## BuNH2 adsorbed on Ru(0001), with a quarter layer of O in hcp hollows (2×2), coverage 0.99 × 10¹⁴ cm⁻², molecular state
rev-vdW-DF2 results
remark: not checked against measurements
energy of adsorption, negative when adsorption is favorable: -1.77 eV

## Mo(C6H6)(CO)3/O3 thermal ALD process for Mo on Mo(110), doses: 10 Pa for 2 s then 100 Pa for 10 s, with 5 s purges
a mean-field microkinetic model on optB88-vdW//rev-vdW-DF2 (worse than guessing on published processes) results
remark: this model missed its lab check; the model has no sink for the precursor's carbon, so any that stays limits growth; saturation is unsure, as dense layers rebuild the surface; no growth of Mo, with solid MoO2 favoured; that may be false, as this functional puts deposition too far uphill; the lack of growth may be false, as a ligand can't leave in the model
net Mo GPC at 100 °C: 0.00 atoms/nm²
net Mo GPC at 200 °C: 0.00 atoms/nm²

## SnO2 (P42/mnm) with Nb on 4.17% of the Sn sites (1.1×10²¹ cm⁻³), periodic array of neutral dopants, at the undoped r2SCAN lattice, site symmetry mmm
DFT (r2SCAN) results
remark: not checked against measurements
average bond length around Nb: 2.039 Å
length of the shortest bond to niobium: 2.022 Å
longest bond length around Nb: 2.047 Å
shift of Nb away from its nominal lattice site: 0.00 Å
total spin moment per impurity: 0.83 Bohr magnetons
average first-shell distance around the replaced atom in the undoped lattice: 2.064 Å

## corundum (Al2O3), Li_Al, defect charge of -2
DFT (r2SCAN) results
remark: such values missed their lab check
O 1s core-electron binding energy shift ΔCEBE referenced to defect-free bulk (initial-state model, mean of 3 atoms at a distance of 1.9 Å from the defect centre): -1.80 eV
O 1s core-electron binding energy shift ΔCEBE referenced to defect-free bulk (initial-state model, mean of 3 atoms at a distance of 2.2 Å from the defect centre): -1.69 eV
O 1s core-electron binding energy shift ΔCEBE referenced to defect-free bulk (initial-state model, mean of 2 atoms at a distance of 3.2 Å from the defect centre): -0.78 eV

## benzotriazole adsorbed on β-Si3N4(0001) with 6.0 NH2 and 6.0 NH per nm², coverage 0.67 × 10¹⁴ cm⁻², molecular state
r2SCAN+rVV10 results
remark: not checked against measurements
energy of adsorption, negative when adsorption is favorable: -0.79 eV

## the reaction CH3CHCH* → CH3CCH* + H* on Si-terminated NbSi2(10-12)
RPBE//rev-vdW-DF2 results
transition-state energy relative to the adsorbed reactant: 0.81 eV

## the aqueous cleavage of the Si-O bond of Si(CH3)3-OSiH3 (a cluster model of a low-k organosilicate) by H2O2 (keeping its O-O bond), 3 further explicit waters, etchant at 1 mol/L, associative path
ωB97M-V/SMD//B3LYP-D4 results
remark: this method missed its lab check
Gibbs energy of activation at 25 °C taken as the largest increase from the reactants or any preceding minimum: 136.5 kJ/mol
log10 k (Eyring, per bond, k in s⁻¹, 25 °C, 1 M etchant): -11.1
log_10 of the second-order transition-state theory rate constant per bond in M⁻¹ s⁻¹ (25 °C, dilute limit): -11.1

## α-quartz SiO2(0001) with a geminal silanol surface concentration of 9.7 × 10¹⁴ cm⁻², F atom (in CF2; bonded to C; one of 2 alike) of reacted CF2 (turned into CHF2O (with OH from the slab, on Si)), θ = 0.70 nm⁻²
r2SCAN+rVV10 results
remark: other products may be lower
F–C bond length: 1.39 Å
z − z(top heavy atom of the adsorbate-free surface): 1.3 Å

## 4H-SiC in P63mc, C on Si's site next to interstitial H, on the quasi-cubic site of Si, net spin 1 μB at charge 0 and 0 μB at charge -1
DD-r2SCAN + one-dimensional multiphonon theory with HSE06 coupling results
remark: other routes probably dominate; depends on where the coupling is taken; such values missed their lab check badly, and real capture can be far faster
direct non-radiative multiphonon capture cross-section for holes at 300 K, defect initially in charge state -1: 4.3e-23 cm²

## unsupported 4-cation-layer Hf0.5Zr0.5O2 (001) slab cleaved from the monoclinic P21/c phase, alternating Hf and Zr planes, 2 H2O adsorbed per 27 Å² cell on each surface
r2SCAN+rVV10 results
remark: not checked against measurements; sensitive to the arrangement of H
mean d(M–O_2c) on the lower-E_vac face: 2.04 Å
average QTAIM atomic charge of O coordinated to 2 cations at the surface with the lower vacuum level: -1.28 e
mean d(M–O_3c) on the lower-E_vac face: 2.10 Å
average QTAIM atomic charge of O coordinated to 3 cations at the surface with the lower vacuum level: -1.31 e
mean d(M–O_4c) on the lower-E_vac face: 2.21 Å
average QTAIM atomic charge of O coordinated to 4 cations at the surface with the lower vacuum level: -1.35 e

## MFM capacitor at V = 0 (film: Pca21 Hf0.5Zr0.5O2 (001), both electrodes: TiN (111) with Ti termination), 8 cation planes thick, ordered alloy, rock-salt TiN strained to fit the film, abrupt single-domain model, polarization counted from cubic fluorite, with 1/6 O removed for each outermost cation at its top interface, polarized away from the top interface
r2SCAN+rVV10 results
remark: not checked against measurements; the film became distorted at an interface
polarisation along the film normal at mid-thickness as a proportion of its bulk value: 92 %

## amorphous indium zinc oxide with an atomic In:Zn ratio of 1:2, In atom (bonded to 6 O; 3.12 Å from the defect) at interstitial H (charge +1; as a hydroxyl; nearest metals Zn at 2.4 Å, Zn at 2.6 Å, Zn at 2.6 Å, Zn at 2.6 Å and Zn at 2.7 Å)
LAK on r2SCAN geometries results
remark: such values missed their lab check, which had only other elements; a learned potential made the glass; the structure isn't a minimum in HSE06
indium-115 quadrupolar coupling C_Q: 161 MHz